First-principles data

At the r²SCAN level, CuNi4Y2P3 (P-4m2, No. 115) shows an electric field gradient (EFG) Vzz at yttrium nuclei of -1.79 ×10²¹ V/m², a quadrupole asymmetry parameter for yttrium of 0.29, an electric field gradient (EFG) Vzz at copper nuclei of 1.51 ×10²¹ V/m², a quadrupole asymmetry parameter for copper of 0.00, a magnitude of the Cu quadrupole coupling constant of 8.01 MHz and a highest Cu NQR frequency of 4.01 MHz. At the r²SCAN level, SnNb12Sb3 (Pmmm, No. 47) shows an electric field gradient (EFG) Vzz at tin nuclei of 0.68 ×10²¹ V/m² and a quadrupole asymmetry parameter for tin of 0.51. At the r²SCAN+U level, FrMo(SO4)2 (P-3) shows an electric field gradient (EFG) Vzz at francium nuclei of 10.2 ×10²¹ V/m², a quadrupole asymmetry parameter for francium of 0.00, an electric field gradient (EFG) Vzz at molybdenum nuclei of -1.61 ×10²¹ V/m², a quadrupole asymmetry parameter for molybdenum of 0.00, a magnitude of the Mo quadrupole coupling constant of 0.857 MHz and a highest Mo NQR frequency of 0.257 MHz. According to r²SCAN, Pt9Si2Sb (P4/mmm, No. 123) has an electric field gradient (EFG) Vzz at silicon nuclei of -0.56 ×10²¹ V/m², a quadrupole asymmetry parameter for silicon of 0.00, an electric field gradient (EFG) Vzz at antimony nuclei of 6.11 ×10²¹ V/m², a quadrupole asymmetry parameter for antimony of 0.00, a magnitude of the Sb quadrupole coupling constant of 80.3 MHz and a highest Sb NQR frequency of 24.1 MHz. According to r²SCAN+rVV10, Ni2BiTe2 (R-3m, No. 166) has an electric field gradient (EFG) Vzz at bismuth nuclei of 21.1 ×10²¹ V/m², a quadrupole asymmetry parameter for bismuth of 0.00, a magnitude of the Bi quadrupole coupling constant of 215 MHz, a highest Bi NQR frequency of 35.8 MHz, an electric field gradient (EFG) Vzz at nickel nuclei of 0.55 ×10²¹ V/m² and a quadrupole asymmetry parameter for nickel of 0.00. At the r²SCAN level, CuFeLaSi2 (I-4m2, No. 119) shows an electric field gradient (EFG) Vzz at copper nuclei of 0.09 ×10²¹ V/m², a quadrupole asymmetry parameter for copper of 0.91, a magnitude of the Cu quadrupole coupling constant of 0.485 MHz, a highest Cu NQR frequency of 0.274 MHz, an electric field gradient (EFG) Vzz at silicon nuclei of 3.24 ×10²¹ V/m² and a quadrupole asymmetry parameter for silicon of 0.64. According to r²SCAN, PuB2 (plutonium diboride) (P6/mmm, No. 191) has an electric field gradient (EFG) Vzz at boron nuclei of 0.55 ×10²¹ V/m², a quadrupole asymmetry parameter for boron of 0.34, a magnitude of the B quadrupole coupling constant of 0.539 MHz and a highest B NQR frequency of 0.275 MHz. According to r²SCAN, RhCo2Hf3 (P4/mmm, No. 123) has an electric field gradient (EFG) Vzz at cobalt nuclei of 0.49 ×10²¹ V/m², a quadrupole asymmetry parameter for cobalt of 0.00, a magnitude of the Co quadrupole coupling constant of 5.01 MHz, a highest Co NQR frequency of 1.07 MHz, an electric field gradient (EFG) Vzz at rhodium nuclei of -3.66 ×10²¹ V/m² and a quadrupole asymmetry parameter for rhodium of 0.00. At the r²SCAN level, IrRh5Sc2 (Pbam, No. 55) shows an electric field gradient (EFG) Vzz at scandium nuclei of 0.28 ×10²¹ V/m², a quadrupole asymmetry parameter for scandium of 0.07, a magnitude of the Sc quadrupole coupling constant of 1.48 MHz and a highest Sc NQR frequency of 0.316 MHz. At the r²SCAN level, YbCoH3 (Pm-3m) shows an electric field gradient (EFG) Vzz at ytterbium nuclei of 0.00 ×10²¹ V/m², an electric field gradient (EFG) Vzz at cobalt nuclei of 0.00 ×10²¹ V/m², an electric field gradient (EFG) Vzz at hydrogen nuclei of 0.68 ×10²¹ V/m², a quadrupole asymmetry parameter for hydrogen of 0.00, a magnitude of the H quadrupole coupling constant of 0.047 MHz and a highest H NQR frequency of 0.035 MHz. At the r²SCAN level, Ti5N2 (C2/c, No. 15) shows an electric field gradient (EFG) Vzz at nitrogen nuclei of 0.68 ×10²¹ V/m², a quadrupole asymmetry parameter for nitrogen of 0.42, a magnitude of the N quadrupole coupling constant of 0.334 MHz and a highest N NQR frequency of 0.286 MHz. According to r²SCAN+U, CoPO4 (Pna21) has an electric field gradient (EFG) Vzz at cobalt nuclei of 16.2 ×10²¹ V/m², a quadrupole asymmetry parameter for cobalt of 0.90, a magnitude of the Co quadrupole coupling constant of 165 MHz, a highest Co NQR frequency of 32.2 MHz, an electric field gradient (EFG) Vzz at phosphorus nuclei of -0.26 ×10²¹ V/m² and a quadrupole asymmetry parameter for phosphorus of 0.15.